According to HSE06, near-interfacial O_i defect in an a-Al2O3/a-In3GaZn2O8 stack (in a-Al2O3, 2.3 Å from interface 1, bonded to 2 O when q = +2 and to 1 Al + 1 In + 1 Zn when q = -2) (remark: one site in one model; the defect moves or rebonds away from this site) has a net spin moment (charge state 0) of 0.00 μB, a length of the O atom's shortest bond, to Al (charge state 0) of 1.814 Å and an intrinsic atomic orbital (IAO) charge of the O atom (charge state 0) of -0.83 e.
At the DD-PBE0 on HSE06 geometries level, the La-vacancy pair (La_Hf–V_O) in hafnium zirconate (HfZrO4) in Pc, monoclinic (ferroelectric orthorhombic phase with alternating (001) planes of Hf and Zr, q = +2, S = 1/2, at the O site neighboring 2 Hf and 1 Zr at 2.11 Å on average, near-C1 symmetry) (remark: the defect's images may have set the spin's place) shows a net spin on all the Hf atoms of -0.03 electrons, a net spin on all the La atoms of 0.01 electrons, a net spin on all the O atoms of 1.03 electrons and a net spin on all the Zr atoms of -0.01 electrons.
At the r2SCAN level, an In atom (bonded to 6 O; to 5 O without the defect; 3.53 Å from the defect) at an O vacancy (charge 0; the missing O was bonded to 3 In and 1 Zn; nearest metals In at 1.8 Å, In at 2.0 Å, Zn at 2.5 Å, In at 2.7 Å and In at 3.5 Å) in amorphous indium zinc oxide with an atomic In:Zn ratio of 1:3 (remark: such values missed their lab check, which had only other elements; a learned potential made the glass; it may ionize in a larger cell) shows a quadrupole coupling C_Q of ¹¹⁵In of -215 MHz and a field-gradient asymmetry η of 0.66.
At the HSE06 on r2SCAN geometries level, an O atom (bonded to 1 In and 2 Ga at 1.86 to 2.24 Å) in amorphous In-Ga-Zn-O (In:Ga:Zn = 2:3:1) (pristine, quenched model 3) (remark: such values missed their lab check; a learned potential made the glass) shows a quadrupole coupling C_Q of ¹⁷O of 5.18 MHz.
At the rev-vdW-DF2 level, the reaction 1/3 Ru3(CO)12(g) + 3/2 AlH(CH3)2(g) → RuAl(s) + 1/2 Al(CH3)3(g) + 4 CO(g) + 3/2 CH4(g) (remark: this method missed its lab check, putting depositions too far uphill) shows an electronic reaction energy of 0.26 eV, a reaction free energy with each gas at 1 bar (200 °C) of -2.36 eV, a reaction free energy with each gas at 1 bar (300 °C) of -2.88 eV and a reaction free energy with each gas at 1 bar (400 °C) of -3.40 eV.
At the r2SCAN-D4//ωB97X-D3(BJ) level, the gas-phase oxidative addition RhCl3 + CH3CH2I → Rh(C2H5)Cl3I (remark: the same calculation in ωB97M-V missed its lab check on activation energies; a ground state's spin is unsure; backside and radical paths weren't searched) shows an activation enthalpy at 298 K (from separated reactants, triplet path) of -27.3 kJ/mol.
According to PBEsol on rescaled r2SCAN geometries, a free-standing [010] nanowire (d = 1.35 nm) of platinum monosilicide (PtSi) in Pnma, orthorhombic (34 atoms per unit cell, composition Pt17Si17) (remark: this method missed its lab check on elements' work functions) has a work function of 4.87 eV.
According to r2SCAN-D4/SMD//B3LYP-D4 with no outer waters, the aqueous conversion of [Mn(C6H5O7)(OH)(H2O)4]²⁻ (distorted octahedral, sextet, ligand bound by 1 carboxyl O, protonated at alcohol O) to [Mn(C6H5O7)(OH)(H2O)]²⁻ (trigonal bipyramidal, sextet, ligand bound by 1 alcohol OH and 2 carboxyl O, protonated at coordinated alcohol O) (balanced by liquid water; ligand, in any protonation state: citrate) (remark: not checked against measurements) has a standard Gibbs energy change at 25 °C of -30.1 kJ/mol.
At the DD-RSH-CAM level, a Bi atom occupying a S lattice site (Bi_S) in wurtzite cadmium monosulfide (remark: this method missed its lab check on levels) shows a zero phonon line (hole capture at charge -1) of 1.83 eV, a relaxation energy (hole capture at charge -1) of 0.41 eV, a mean phonon energy (hole capture at charge -1) of 22 meV, a lower bound on the Huang Rhys factor (hole capture at charge -1) of 18.8, a classical barrier to nonradiative capture (hole capture at charge -1) of 1.22 eV and an emission peak if radiative (hole capture at charge -1) of 1.41 eV.
At the PBEsol level, the band of the symmetric C-H stretch of CH3 bonded to N (one mode per cell) at the reacting site after the step SiMe3(NMe2) → SiMe3* + NMe2* on bare InAs(110) (1.6 nm² cell) (remark: the product may have lower forms) shows a mean length of the stretching bonds of 1.117 Å.
At the RPBE on r2SCAN geometries level, Mg diffusing by the vacancy mechanism in rhenium (Re) in P6_3/mmc, hexagonal (occupying the Re lattice site, associated with a missing Re atom) (remark: not checked against measurements) shows a migration barrier (within the (001) plane) of 1.61 eV, a upper bound on the migration barrier (in all three dimensions) of 1.79 eV, a top of the highest hop in which the guest moves (above the lowest guest-vacancy pair) of 0.77 eV and a solute-vacancy binding energy (positive if they attract) of 0.23 eV.
At the r2SCAN level, La diffusing by the vacancy mechanism in copper (Cu) in Fm-3m, cubic (occupying the Cu lattice site, associated with a missing Cu atom) shows a Bader charge of La (in the lowest state) of 1.30 e, a magnetic moment of La (in the lowest state) of 0 μB, a relaxation volume (in the lowest state) of 16.3 Å³ and a shortest La-Cu distance (in the lowest state) of 2.59 Å.
According to r2SCAN, the C-Si pair (C_O–Si_Zr) in m-zirconium(IV) oxide (charge -2, at a 4-fold site of O, C1 symmetry, local vibrational mode: the highest of 2, shared by the defect's Si and C) (remark: its lab check passed, but had no case like this; the structure may be metastable in r2SCAN) has a harmonic wavenumber of 869 cm-1, a harmonic wavenumber (³⁰Si in place of ²⁸Si at the defect's Si) of 862 cm-1, a harmonic wavenumber (¹³C in place of ¹²C at the defect's C) of 862 cm-1 and a harmonic wavenumber (¹⁸O in place of ¹⁶O at an O 1.66 Å from the defect's Si) of 866 cm-1.
According to LDA on PBEsol geometries, random substitution of tantalum by magnesium in elemental tantalum (Ta) in Im-3m, cubic (c = 6.0/100 per lattice site) has a density of states at the Fermi level of 1.1 states/(eV atom).
At the RPBE//rev-vdW-DF2 level, H loss from cyclic C(CH2CH3)CH2CH2CH2CH2* to cyclic C(CH2CH3)CH2CH2CH2CH* and adsorbed H on Al-terminated NiAl(100) (remark: not checked against measurements) shows a reaction energy (each species adsorbed separately) of -0.37 eV.
At the r2SCAN with a full core hole level, an O atom (neighbours Ga at 1.89 Å (which has 4 O), Ga at 1.90 Å (4 O), Ga at 1.99 Å (4 O), Zn at 2.48 Å (4 O); 2.62 Å from the defect) at an O vacancy (charge +2; the missing O was bonded to 1 Ga and 3 Zn; nearest metals Ga at 2.2 Å, Zn at 2.7 Å, Zn at 2.8 Å, Zn at 2.8 Å and Zn at 3.1 Å) in amorphous gallium zinc oxide with an atomic Ga:Zn ratio of 1:1 (spectral broadening 1 eV, measured ZnO peak used as the energy calibration standard) (remark: not checked against measurements; a learned potential made the glass; includes a lasting rearrangement of the glass) shows a peak cross-section of the O K-edge absorption (the only peak) of 1.71 Mb.